DFT results

optB86b-vdW on r²SCAN geometries gives Rh diffusing by the vacancy mechanism in titanium monosilicide (Pnma) (on the Si site, paired with a V_Si, axes b < c < a) (remark: not checked against measurements) a solute–vacancy binding enthalpy at 0 K (positive when the pair is bound) of 0.29 eV.
PBEsol on r²SCAN geometries predicts that Ta diffusing by the vacancy mechanism in zirconium(IV) carbide (Fm-3m) (Zr-site substitutional–vacancy pair, vacancy also on the Zr site) (remark: not checked against measurements) has a solute–vacancy binding enthalpy at 0 K (positive when the pair is bound) of 0.15 eV.